Simulation summary

DFT (r2SCAN) predicts that Sr2YBiO6 (space group R-3) has a r2SCAN band gap without spin-orbit coupling of 2.94 eV.
DFT (r2SCAN) predicts that monoclinic Ba6RhP2Cl3 (space group #12) has a r2SCAN band gap without spin-orbit coupling of 1.81 eV.